With MS0, we obtain for tetragonal Li2MnCl4 in I-42m, No. 121 (spins up-up-down) a calculated band gap Eg of 4.14 eV. With HSE06+D3, we obtain for hexagonal W2MoSe6 in P-6m2, No. 187 (-0.75% biaxial strain in the (0001) plane) a CBM effective mass of 0.51 m_0.